Calculated properties

thermal ALD of Mo on Mo(321) using MoO2I2 and SiH4 (doses: 10 Pa for 2 s then 100 Pa for 10 s, with 5 s purges) was studied in a mean-field microkinetic model on rev-vdW-DF2 (worse than guessing on published processes) (remark: this model missed its lab check; every site acts as a step edge in the model; some by-products' volatility is assumed; saturation is unsure, as dense layers rebuild the surface; no growth of Mo, with solid SiO2 favoured; that may be false, as this functional puts deposition too far uphill), where its net Mo loading per cycle at T = 100 °C equals 0.00 atoms/nm², its net Mo loading per cycle at T = 200 °C equals 0.00 atoms/nm² and its net Mo loading per cycle at T = 400 °C equals 0.00 atoms/nm².